First-principles data

| Formula | Case | Method | Remark | Wall width 2ξ of a tanh profile [Å] |
|---|---|---|---|---|
| (100) 180° DW in the tetragonal phase of PbTiO3 | held at its room-temperature lattice | r²SCAN+rVV10 | this method missed its lab check | 3.6 |